hcp Sc, (11-20) slab | r2SCAN | WF: 3.2 eV [experimental value: Sc (hcp, P63/mmc): work function 3.5 eV]
Pd3S2 (palladium sulfide) in R32, (10-14) slab | RPBE | WF: 5.2 eV
Lu5NSi3 in P6_3/mcm, (10-12) slab | r2SCAN | WF: 3.0 eV
Ta2W intermetallic in I4/mmm, (0 0 1) slab | r2SCAN | WF: 4.0 eV
TaRuB in Pmma, (311) surface | r2SCAN+rVV10 | WF: 4.8 eV
Hf2Si (hafnium silicide) in I4/mcm, (3 1 2) slab | LDA | WF: 4.1 eV
As2MnO2Sr2Zn2 in I4/mmm, (1 0 7) slab | r2SCAN | WF: 2.7 eV
FeNi4Pt4 in I4/mmm, (211) surface | r2SCAN | WF: 4.7 eV
TbPt2Cu3 intermetallic in P6/mmm, (20-21) slab | r2SCAN | WF: 4.0 eV
GeSiTi in Cmcm, (1 3 1) slab | r2SCAN | WF: 4.5 eV
SrHf3N4 (strontium hafnium nitride) in R-3m, (01-18) slab | r2SCAN | WF: 2.1 eV
Fe3Al2Si4 (iron aluminum silicide) in Cmcm, (0 2 3) slab, ISPIN = 1 | r2SCAN | WF: 4.5 eV
ZrTaN (zirconium tantalum nitride) in P4/nmm, (0 0 1) slab | PBEsol | WF: 3.1 eV
SbTeTh in P4/nmm, (0 0 1) slab | r2SCAN | WF: 3.9 eV
CaCo2Si2 (calcium cobalt silicide) in I4/mmm, (1 0 3) slab, ISPIN = 1 | r2SCAN+rVV10 | WF: 3.9 eV
LaMg6Ga2 intermetallic in P4/mmm, (1 1 3) slab | r2SCAN | WF: 3.8 eV